According to rMS-RPBEl, rhombohedral manganese nickel selenide MnNiSe3 (space group R-3, No. 148) has a density of states within about 0.2 eV of the Fermi level of 0.569 states/eV per atom, a spin polarisation near the Fermi level of -1.98 % and a largest spin moment on one atom of 2.981 μB.
According to DFT (PBEsol), a Te-on-Br substitution in a sheet of CuC2NH2Br (16.7% Te-doped) has a computed widest gap near the Fermi level of 0.703 eV and a computed gap between filled and empty levels of 0.000 eV.
At the DFT (PBEsol) level, the (1 1 0) surface plane of orthorhombic HC2N3 (space group Cmc21, No. 36) (film 7.7 angstroms in thickness) shows an electron affinity of 3.59 eV.
According to SCAN+rVV10, the (1 0 1) surface plane of tetragonal scandium oxide Sc2O (space group I41/amd, No. 141) (film 11.9 angstroms in thickness) (remark: doubtful: it includes the strain energy of another functional's geometry) has a surface energy of 1.83 J/m².